Calculated properties

When a self-trapped hole center in a-InGaZnO4 (peroxide configuration, q = +2) (within a few Å of a VBM O site, initial bond lengths: O–Ga 1.79 Å, O–Zn 1.90 and 2.05 Å) is calculated with HISS (remark: a learned potential made the glass; not checked against measurements, and a related check on crystals missed; a single hole may be bound too weakly; one site in one model), the effective electron correlation energy (U) is -0.49 eV.

When an O-vacancy defect near the SiO2–4H-SiC(11-20) interface (a-SiO2 side, 2.0 Å from interface 1, site with 2 Si nearest neighbors) is calculated with HISS (remark: one site in one model; the same calculation in HSE06 missed its lab check), the effective Hubbard correlation energy U of the defect at charge +1 is 0.03 eV.